DFT results

[PBEsol+DMFT] orthorhombic TiCo2Al(1 0 0) (Imm2, orthorhombic), 4.6 Å thick film: long-time d-shell moment in the paramagnet (maximum over sites) = 0.771 μB, largest instantaneous d-shell magnetic moment = 1.652 μB, mass enhancement m*/m = 2.180
[r2SCAN meta-GGA] tetragonal Cs2AlF5 (cesium pentafluoroaluminate) (P4/mmm, tetragonal): unit-cell parameter a = 6.589 angstrom, c = 3.840 angstrom
[SOGGA11] orthorhombic IrRh3Al12 (Imm2, orthorhombic): average DOS within approximately ±0.4 eV of the Fermi level = 0.212 states/eV per atom, mixing energy relative to IrAl3 and RhAl3 in the P63/mmc structure = 1.717 meV per atom
[HSE06 hybrid DFT] tetragonal Ag5F4Br(1 0 0) (I4/m, tetragonal), 7.8 Å thick film: mean distance to the closest neighbouring atom = 2.346 angstrom, geometric slab thickness excluding atomic radii = 6.898 angstrom, minimum atomic pair distance r_min = 2.255 angstrom
[DFT (PBEsol)] melilite-type Be2Y2SiO7(1 0 0), 10.9 Å thick film: IP = 5.85 eV
[HSE06 hybrid DFT] cubic VNi2Al (Fm-3m, cubic), copper substituting for nickel, 1/16 substitution: substitutional energy = 0.61 eV
[DFT (PBEsol)] In2AlN3 (R3), neutral Al vacancy (site 2 of 2), 24-atom cell (remark: doubtful: the moment doesn't fit the electron count, so bands are partly filled on this k-mesh): net magnetic moment of the simulation cell (spin only) = 2.857 μB, maximum site-projected spin moment = 0.547 μB
[DD-RSH-CAM] monoclinic NaH2I (P2_1/m, monoclinic), tellurium substituting for iodine, 1/8 substitution (remark: doubtful): calculated largest Eg near the Fermi energy = 3.102 eV
[AM05] tetragonal IrNi2Ge (P4/mmm, tetragonal), ruthenium substituting for iridium, 1/8 substitution: average DOS within approximately ±0.4 eV of the Fermi level = 0.951 states/eV per atom
[HSE03] tetragonal ordered Sr0.5Ca1.5Zn (P4mm, tetragonal): average DOS within approximately ±0.4 eV of the Fermi level = 0.727 states/eV per atom
[SevenNet-0 (machine-learned potential)] trigonal MgPbSnSe3 (P3m1, trigonal): formation enthalpy = -0.72 eV atom⁻¹
[WC] ordered GaP0.5As0.5, thin film exposing the (0001) face, around 13 angstroms thick, outermost gallium swapped out for aluminum (remark: doubtful): work function = 3.92 eV
[TASK] orthorhombic MgCu2SiS4 (Pmn2_1, orthorhombic), tantalum substituting for magnesium, 1/4 substitution: net magnetic moment of the simulation cell (spin only) = 1 μB, maximum site-projected spin moment = 0.730 μB
[r2SCAN meta-GGA] tetragonal BeSnSb2(1 1 0) (I-42d, tetragonal), 14.9 Å thick film: IP = 4.70 eV
[DFT (PBEsol)] monoclinic Ba2CuSi2O7, neutral interstitial argon atom, 24-atom cell, chemical potentials of the pure elements (remark: doubtful: two programs disagree under PBEsol): formation energy E_f = 1.90 eV
[PET-MAD-S 1.6 (machine-learned potential)] orthorhombic SrBiCuS2Te (Cmcm, orthorhombic): max. Γ phonon freq. (computed cell) = 259.9 cm-1
[DFT (PBEsol)] tetragonal SrMg2Y(1 1 0) (P4/mmm, tetragonal), 8.4 Å thick film: work function = 3.15 eV
[DFT (PBEsol)] trigonal Ti5NbC2N4 (P3m1, trigonal), neutral titanium vacancy (site 3 of 5), 48-atom cell, chemical potentials of the pure elements: formation energy E_f = 3.59 eV
[sX-LDA] trigonal SrPb2Te3(11-20) (P-3m1, trigonal), 9.2 Å thick film: calculated direct gap Eg,dir = 1.913 eV
[r2SCAN meta-GGA] tetragonal ordered Mg0.5Hg0.25Zn0.25S (I-42m, tetragonal): elastic stiffness coefficient c44 = 31.68 GPa, Poisson's ratio (Voigt–Reuss–Hill average) = 0.345, longitudinal acoustic velocity (polycrystalline average) = 4.785 km/s, transverse wave speed cT in a polycrystalline solid = 2.330 km/s, θD from elastic constants = 275.6 K
[HSE06+D3] Sn3GeSSe7 (Cm), sheet, 2 layers: calculated VBM–CBM gap = 1.22 eV
[DFT-LDA] tetragonal CaAg5F8 (I-4, tetragonal), chlorine substituting for fluorine (2-fold site), 1/16 substitution (remark: doubtful: it includes the strain energy of another functional's geometry): substitutional energy = 0.92 eV
[rVV10] hexagonal TaMo3Se6Te2 (P-6m2, hexagonal), bismuth substituting for molybdenum (site 1 of 2), 1/12 substitution (remark: doubtful: the cells may differ in a second way, such as a distortion that only some of them made, so their differences needn't come from the stated change): average DOS within approximately ±0.4 eV of the Fermi level = 0.404 states/eV per atom
[r2SCAN meta-GGA] YbCoO3 (Pnma), (001) surface, 10.0 Å film: surface formation energy = 1.94 J/m^2
[r²SCAN+D3(BJ)] tetragonal NbPd6Cu (P4/mmm, tetragonal), neutral palladium antisite on the copper site, 32-atom cell, chemical potentials of the pure elements: formation energy E_f = 0.19 eV
[r²SCAN+D3(BJ)+SOC] trigonal Mg2YAs2(11-20) (P-3m1, trigonal), 10.7 Å thick film (remark: doubtful: it includes the strain energy of another functional's geometry): surface formation energy = 1.12 J/m^2
[MACE-MPA-0 (machine-learned potential)] monoclinic La2Co2Pb3GeSi2 (C2, monoclinic): V/N = 22.5 Å³ per atom
[SevenNet-l3i5 (machine-learned potential)] monoclinic Sc6WSi7 (C2/c, monoclinic), large pair separation: pair interaction energy (negative = attractive) = -0.234 eV
[DFT (PBEsol)] Ir8Pt (I4/mmm), neutral Ir vacancy (next to 11 Ir and 1 Pt), 27-atom cell, Ir-rich: formation energy E_f = 1.86 eV
[r2SCAN meta-GGA] tetragonal MgPd4In3 (I4/mmm, tetragonal), neutral palladium antisite on the magnesium site, supercell of 32 atoms: average outward breathing displacement of the defect's nearest neighbours = 0.031 angstrom, maximum change in position of a host atom = 0.092 angstrom
[r2SCAN meta-GGA] tetragonal NbPd3Zn2 (P4/mmm, tetragonal), titanium substituting for niobium, 1/4 substitution: substitutional energy = -0.38 eV
[HSE06 hybrid DFT] tetragonal NbMo2(0 0 1) (I4/mmm, tetragonal), 9.5 Å thick film: work function = 3.83 eV